[r2SCAN+rVV10] C6H6ClN5 in P2_1, no. 4: electrons per atom (filled shells, Cl 3p) = 5.7, band centre from the valence band top (filled shells, Cl 3p) = -0.31 eV
[r²SCAN] Ag6La5Sr in Cmmm, no. 65: mean Bader basin volume (Sr) = 20.4 Å³, mean Bader basin volume (La) = 25.2 Å³, mean Bader basin volume (Ag) = 31.6 Å³